Calculated properties

Task: estimate the PET-MAD-S 1.6 (machine-learned potential) result for BiNbSe4 (#65).
Answer: ΔHf -0.43 eV per atom

Q: What does DFT (PBEsol) give for BAlAs2 (#156)?
A: The mean atomic volume is 18.1 Å³/atom.

Task: estimate the MACE-MPA-0 (machine-learned potential) result for Y3In2N5 (R-3m).
Answer: isotropic shear modulus μ (Hill approximation) 79.83 GPa, E_VRH 202.5 GPa, second-order elastic constant C11 279.2 GPa, second-order elastic constant C12 95.05 GPa, second-order elastic constant C13 75.75 GPa and second-order elastic constant C33 262.6 GPa

Task: estimate the PBE+D3(BJ) result for 1T-stannic sulfide.
Answer: mean atomic volume 22.5 Å³/atom

Task: estimate the PET-MAD-S 1.6 (machine-learned potential) result for In5AlP4As2 (#8).
Answer: mean atomic volume 25.7 Å³/atom

Task: estimate the r2SCAN meta-GGA result for a two-dimensional (2D) nanosheet of gallium monosulfide.
Answer: ionization potential (IP) 6.45 eV

Task: estimate the r2SCAN meta-GGA result for HgFeAl4Se8 (#216).
Answer: largest atomic spin magnetic moment 3.311 μB

Task: estimate the PBEsol+D3 result for LiInOTe (#25) (-1.6% biaxial strain parallel to (001)).
Answer: near-Fermi-level density of states (DOS, window half-width ≈ 0.2 eV) 0.232 states/eV per atom and ⟨vF⟩ 5.055 10⁵ m/s

Task: estimate the GFN1-xTB (tight binding) result for wurtzite SiGe (#186).
Answer: isotropic shear modulus μ (Hill approximation) 37.86 GPa, E_VRH 97.35 GPa, E − E(Imm2) 25.33 meV per atom, Hill-averaged Poisson ratio 0.285 and Vickers hardness predicted by an empirical model 5.717 GPa

Q: What does DFT-LDA give for Pb2ZrSnO6 (#160)?
A: The mean atomic volume is 13.8 Å³/atom.

Task: estimate the SevenNet-0 (machine-learned potential) result for HfVN2 (P4/mmm) (remark: not the ground state; without LO-TO splitting).
Answer: highest optical phonon frequency at Γ 412 cm-1

Task: estimate the DFT (PBEsol) result for ThPt2Ge2 (#129) (+1% biaxial strain parallel to (001)) (remark: doubtful).
Answer: total energy per atom referenced to zero strain 1.633 meV per atom